Task: estimate the transition-state theory on rev-vdW-DF2//r2SCAN+rVV10 result for the etch step (*O)SiF3 + HCl(g) → *OH + SiClF3(g) (HCl breaking the last Si-O back bond; once the site has reacted with 2 HF) on α-cristobalite SiO2(101) with 4.9 NH2 per nm² (1.63 nm² cell) (remark: r2SCAN+rVV10 missed its lab check on barriers; a higher saddle may lie on the way; the surface is metastable, as it has a lower form).
Answer: log10 of the reaction rate per free site in s⁻¹ from the gas phase at 1 Torr and 250 °C -6.6 and log10 of the reaction rate per free site in s⁻¹ from the gas phase at 1 Torr and 600 °C -3.1